First-principles data

With PBE, we obtain for cubic ordered Sn0.625Ge0.375 (space group P-43m, cubic) an enthalpy of formation of 0.03 eV per atom.
With TPSS, we obtain for RhCo6Ni (space group Pm) an electronic DOS in a window of about ±0.2 eV centered on the Fermi energy of 1.098 states/eV per atom, a spin polarization P close to the Fermi level of -63.44 % and a maximum site-projected spin moment of 1.736 μB.
With LDA, we obtain for orthorhombic ordered Ta0.5Nb0.5MoNi6 (space group Pmm2, orthorhombic) ((001) in-plane biaxial strain of -1.5%) an a-axis length of 4.888 Å, a b-axis length of 8.189 Å, a unit-cell edge length c of 4.468 Å, a theoretical density of 10.87 g/cm³, a mean nearest-neighbour distance of 2.424 Å and a shortest Ta nearest-neighbour distance of 2.445 Å.
Calculations on cubic Sr2ZrPbO6 (space group Fm-3m, cubic) with PBEsol yield an enthalpy of formation of -2.53 eV per atom.